bare hexagonal La2O3(0001), ordered monolayer of the thiol C18H38S (R-SH → RS* + H*, R = octadecyl, H* on a surface anion), 2.99 molecules per nm², 2 per cell; rev-vdW-DF2 (remark: this kind of calculation missed its lab check; includes a rearrangement of the surface); monolayer thickness d between the uppermost atoms of the uncoated substrate and of the molecules, neglecting H: 14.0 Å
polar Pca2_1 HfO2(001) slab between the Ti faces of two TiN(111) electrodes shorted together, 8 cation planes thick, rock-salt TiN strained to fit the film, abrupt single-domain model, polarization counted from cubic fluorite, with 1/2 O added for each outermost cation at its top interface, polarized toward the top interface; r2SCAN+rVV10 (remark: not checked against measurements); n-type Schottky barrier shift at the top interface with respect to the stoichiometric case: -0.39 eV
aqueous etch step in which OH⁻ breaks the Si-O bond of the Ti-silicate cluster SiF3-OTi(OH)3, 3 additional explicit water molecules, 1 M etchant, associative mechanism; ωB97M-V/C-PCM//B3LYP-D4 (remark: this method missed its lab check; the metal has fewer neighbors than in many solids, so may react far more easily than its film; the metal may hold too few waters; forms with a further bridge, which can be much lower, were left out); maximum Gibbs energy rise from the reactants or any minimum to a later transition state at 25 °C: 55.3 kJ mol⁻¹; log10 k (Eyring, per bond, k in s⁻¹, 25 °C, 1 M etchant): 3.1
Zr-doped Ta(110) (one substitutional dopant, site 2.2 Å below the surface); RPBE on rescaled rev-vdW-DF2 geometries (remark: the same calculation in rev-vdW-DF2 missed its lab check on pure metals); formation energy of substitutional Zr on the Ta site (referenced to the elemental solids): 0.54 eV; E_segr from a like site at 4.6 Å depth to this site (negative if exothermic): 0.03 eV
single hydrogen atom at an oxygen vacancy site in amorphous In-Sn-Zn oxide, cation ratio In:Sn:Zn = 4:1:1, site-averaged value; HSE06 (relaxed in HSE06) (remark: a learned potential made the glass; not checked against measurements; leaves out levels buried in the valence band, so may be too shallow; some of its traps are shallow in r2SCAN, and may ionise in a larger cell); filled KS defect level vs. CBM, q = -1: -0.71 eV
aminated monoclinic HfO2(001), with 3.8 bridging NH2 and 3.8 bridging OH per nm², C atom (bonded to H and 2 C; one of 3 alike) of intact adsorbed pyridine, coverage 0.95 per nm²; PBEsol ΔSCF on r2SCAN+rVV10 geometries (remark: its lab check passed, but had no case like this; the surface is metastable, as it has a lower form; less sure, as electrons probably drifted into a level that the hole pulls down); C 1s BE (vs. E_vac of the adsorbate-free surface, one-point calibration to experiment): 290.31 eV
Al–N bond cleavage in AlF2(H2O)-NHAl(OH)2(H2O) (a cluster model of AlN) by H3PO4 in aqueous solution, 3 additional explicit water molecules, 1 M etchant, pathway in which the metal first binds the incoming group; PBE0-D3(BJ)/SMD//B3LYP-D4 (remark: this method missed its lab check; rough, as its top isn't a saddle; the metal has fewer neighbors than in many solids, so may react far more easily than its film; the metal may hold too few waters; ωB97M-V's barriers on metals are below measured ones; forms with a further bridge, which can be much lower, were left out); maximum Gibbs energy rise from the reactants or any minimum to a later transition state at 25 °C: 53.7 kJ mol⁻¹; log10 k (Eyring, per bond, k in s⁻¹, 25 °C, 1 M etchant): 3.4
rutile GeO2, point defect Cd_{Ge}, each chemical potential set to the energy per atom of the pure element; r2SCAN with HSE06 band edges + a polaron self-interaction correction (remark: not checked against measurements); E_form (EF at midgap): 5.76 eV; ground-state defect charge for EF − EV = Eg/2: -1 e
MgO (space group Fm-3m), point defect C_{O}, total spin moment of 1 μB in the -1 charge state and 0 μB in the -2 charge state; DD-r2SCAN (remark: from an extrapolated curve; such values missed their lab check); Franck–Condon energy EFC in final charge state -1, from the ground-state geometry of initial charge state -2: 1.20 eV; dimensionless Huang–Rhys coupling constant S for the defect relaxing in charge state -1 from its charge -2 geometry: 17
m-HfO2(001) between two Ti3AlC(001) contacts, O atom (bonded to 3 Hf at 1.98 to 2.13 Å; 3.4 Å from the defect's centre; 4.3 Å into the monoclinic HfO2(001) from the electrode's outer plane) at Nb on Hf's site (2.2 Å into the monoclinic HfO2(001) from the electrode's outer plane) in a stack; LAK ΔSCF on r2SCAN geometries (remark: atoms' shifts narrowly missed their lab check; one small model of the interface; the stack's own moments are left out); O 1s core-level shift relative to the same atom in the defect-free structure: -0.81 eV
amorphous gallium-zinc oxide (2:1 Ga:Zn), O atom (neighbours Ga at 1.83 Å (which has 4 O), Ga at 1.85 Å (4 O), Zn at 1.97 Å (4 O); 3.06 Å from the defect) at an O vacancy (charge +2; the missing O was bonded to 3 Ga; nearest metals Ga at 2.7 Å, Ga at 2.7 Å, Ga at 3.3 Å, Zn at 3.3 Å and Ga at 3.3 Å); r²SCAN (remark: not checked against measurements; a learned potential made the glass; without the cell's charged background, about 0.2 eV higher per unit of positive charge; with the core hole its sign may differ); initial-state ΔBE(O 1s) vs. the O mean in the defect-free film: 0.44 eV; initial-state O 1s core-level binding energy shift relative to the same atom in the defect-free structure: 0.46 eV
unsupported (10-10) slab of corundum-type α-Ga2O3 (space group R-3c) containing 10 cation layers, indices for (a, b, c) = (5.0, 5.0, 13.4) Å, 3 H2O(ads) per 67 Å² on each side; r2SCAN+rVV10 (remark: not checked against measurements); average net cation charge from Bader analysis in cation layer 1 from the surface, mean of both surfaces: 1.94 e; average net cation charge from Bader analysis in cation layer 2 from the surface, mean of both surfaces: 1.96 e; average net cation charge from Bader analysis in cation layer 3 from the surface, mean of both surfaces: 1.97 e; average net cation charge from Bader analysis in cation layer 4 from the surface, mean of both surfaces: 1.97 e; average net cation charge from Bader analysis in cation layer 5 from the surface, mean of both surfaces: 1.98 e
HfS2 (P-3m1) with 2.08% of the S sites occupied by N (6.2×10²⁰ cm⁻³), ordered uncharged dopants in a bulk layered crystal, r2SCAN+rVV10-optimized lattice of the undoped material, spin-orbit effects ignored; r2SCAN on r2SCAN+rVV10 geometries (remark: the same calculation in HSE06 missed its lab check); calculated dopant-induced band-gap change ΔEg between host-derived band edges: 0.092 eV
amorphous InGaZnO_x (In/Ga/Zn molar ratio 3/2/1), In atom (bonded to 5 O; to 6 O without the defect; 2.33 Å from the defect) at an O vacancy (charge +2; the missing O was bonded to 3 In and 1 Zn; nearest metals In at 2.3 Å, In at 2.3 Å, Zn at 2.5 Å, In at 2.5 Å and Ga at 3.4 Å); LAK on r2SCAN geometries (remark: such values missed their lab check, which had only other elements; a learned potential made the glass; includes a lasting rearrangement of the glass); ¹¹⁵In quadrupole coupling C_Q (eQV_zz/h): 154 MHz
Nb_5/GaN(10-10) (clean surface), most stable structure located, not reacted with the substrate; GGA-PBEsol (remark: the same calculation in r2SCAN+rVV10 missed its lab check; a larger cell may hold a lower, longer shape); formation energy per atom relative to the bulk metal: 1.62 eV
amorphous indium-gallium oxide (1:5 In:Ga), O atom (bonded to 2 In and 2 Ga at 1.88 to 2.65 Å), defect-free quenched configuration #5; r2SCAN with semicore states (remark: such values missed their lab check; a learned potential made the glass); nuclear quadrupole coupling constant C_Q of ¹⁷O: 2.44 MHz